DFT results

cubic Nb3Sn, +1.6% [001] uniaxial strain, lateral dimensions fixed by r²SCAN => mean distance to the nearest neighbour 2.711 Å, shortest distance from Nb to its first shell of neighbours 2.587 Å, longest distance from Nb to its first shell of neighbours 3.309 Å